Simulation summary

optB86b-vdW predicts that a neutral lead vacancy (site 1 of 3) in Pb3Se2Sn3Te4 in No. 8 (36 atoms per supercell, pure elements as reference) (remark: doubtful: it includes the strain energy of another functional's geometry) has a formation energy of 1.4 eV.
DFT-r2SCAN gives a neutral scandium vacancy in AlMgO4Sc in No. 74 (28 atoms per supercell, pure elements as reference) a formation energy of 13.5 eV.
DFT-HSE06 predicts that a neutral gallium-on-lanthanum antisite in CoGa3Ge2La3 in No. 157 (27 atoms per supercell, pure elements as reference) (remark: doubtful: it includes the strain energy of another functional's geometry) has a formation energy of 2.6 eV.
DFT-PBEsol gives a neutral cobalt vacancy (6-fold site) in Co5NiSe8 in No. 119 (28 atoms per supercell, pure elements as reference) a formation energy of 1.6 eV.